First-principles data

Ni2B (Pnma, No. 62), neutral oxygen at an interstitial site, 24-atom cell by PBEsol => electronic DOS in a window of about ±0.4 eV centered on the Fermi energy 0.492 states/eV per atom
Ca2Cu3, slab cut parallel to the (10-10) plane, about 11 Å thick by HISS => calculated electronic band gap 0.0 eV
Fe4Co3 (R-3m, No. 166) by r2SCAN => calculated electronic band gap 0.0 eV
GdAg2 (I4/mmm, No. 139), zirconium substituting for gadolinium, 1 in 9 by PBEsol => a 3.677 angstrom, length of lattice vector c 9.173 angstrom, avg. dopant–NN distance (10 neighbors) 2.969 angstrom, per-atom volume change ΔV/V_0 -1.442 %
PtSSe, two-dimensional crystal by LDA => valence band maximum below the vacuum level 6.1 eV
Zr4MnRh3 (P4/mmm, No. 123), tantalum substituting for zirconium (8-fold site), 1 in 16 by MACE-MPA-0 (machine-learned potential) => substitution energy E_sub 1.0 eV
TiAl3 (I4/mmm), Pt substituting for Al (site 4 of 5), 8.33% Pt by PBEsol => electronic DOS in a window of about ±0.4 eV centered on the Fermi energy 0.521 states/eV per atom
(11-20) PdAg5Sn2 surface (P3m1, No. 156), 7.7 Å film by r2SCAN => surface energy 0.6 J m-2
ZrCoSi (Pnma), (100) surface, 16.0 Å film by vdW-DF-cx => electronic DOS in a window of about ±0.2 eV centered on the Fermi energy 0.758 states/eV per atom
Ti4IrCu, (110) film, about 8 Å thick, with Au for the outermost Cu by PBEsol => electronic DOS in a window of about ±0.2 eV centered on the Fermi energy 1.120 states/eV per atom, spin polarisation near the Fermi level 17.73 %, largest local magnetic moment (spin contribution) 0.420 μ_B
Sn3GeSi10 (Cm), Bi substituting for Si (site 9 of 10), 1 in 50 by HSE06 => substitution energy E_sub 1.5 eV
Cd2Zn5S7 (R3m, No. 160), neutral hydrogen at an interstitial site, 42-atom cell, from the pure elements by LDA (remark: doubtful: it includes the strain energy of another functional's geometry) => formation enthalpy 1.8 eV
MgNbCo2, (110) film, about 11 Å thick, with Ag for the outermost Mg by HSE06 => electronic DOS in a window of about ±0.2 eV centered on the Fermi energy 0.487 states/eV per atom
MgSnSi2O6 (C2/c), (001) surface, 5.1 Å film by r2SCAN => surface energy 0.7 J m-2
BaPb4S5 (Immm, No. 71) by MS1 (remark: doubtful: it includes the strain energy of another functional's geometry) => ΔH_f -0.8 eV atom⁻¹
In6AlPAs6 (Imm2), neutral In-on-As antisite (site 1 of 3), 28-atom cell by HSE06 => calculated HOMO-LUMO gap 0.000 eV